r2SCAN+rVV10 gives In5Te3 (space group Cmcm) a ρ of 6.71 g cm⁻³, an energy above the convex hull of competing phases of 114 meV atom⁻¹, a cohesive energy per atom of 2.81 eV per atom and a density of states at the Fermi energy of 0.32 per eV per atom.